Computed values

According to HSE06+SOC, GaAs (space group P42/mnm, No. 136) has a undoped Seebeck coefficient with scattering by density of states (600 K) of -715 μV/K and a undoped Seebeck coefficient with scattering by density of states (900 K) of -536 μV/K.

At the r²SCAN+SOC level, Zr2Pd2InBi (space group I-42d, No. 122) (remark: The undoped crystal's own electrons and holes change the coefficient by 10 μV/K or more up to 10¹⁹ per cm³ at 600 K and up to 10²⁰ at 900 K, and the second set's often at heavier doping and lower temperature too. Those values, of which some even have their sign reversed, hang on the gap, and on giving electrons and holes the same relaxation time. HSE06 gives these bands a gap of 0.56 eV) shows a undoped Seebeck coefficient with scattering by density of states (300 K) of -333 μV/K, a undoped Seebeck coefficient with scattering by density of states (600 K) of -232 μV/K and a undoped Seebeck coefficient with scattering by density of states (900 K) of -197 μV/K.

According to HSE06+SOC, CaSn5Se6 (space group C2/m, No. 12) has a undoped Seebeck coefficient with scattering by density of states (300 K) of 73 μV/K, a undoped Seebeck coefficient with scattering by density of states (600 K) of 68 μV/K and a undoped Seebeck coefficient with scattering by density of states (900 K) of 28 μV/K.

According to r²SCAN+SOC, PtAsP (space group P213, No. 198) (remark: The undoped crystal's own electrons and holes change the coefficient by 10 μV/K or more up to 10¹⁸ per cm³ at 900 K, and the second set's often at heavier doping and lower temperature too. Those values hang on the gap, and on giving electrons and holes the same relaxation time. r2SCAN usually makes a gap too narrow. HSE06 gives these bands a gap of 1.10 eV) has a undoped Seebeck coefficient with scattering by density of states (600 K) of -344 μV/K and a undoped Seebeck coefficient with scattering by density of states (900 K) of -146 μV/K.